PBEsol run on tetragonal UCoGa5 intermetallic (space group No. 123), +1% uniaxial strain along [001] finished: density of states within about 0.2 eV of the Fermi energy = 0.671 states/eV per atom, strain energy per atom = 1.005 meV atom⁻¹, stress along the uniaxial loading direction (positive for tension) = 1.789 GPa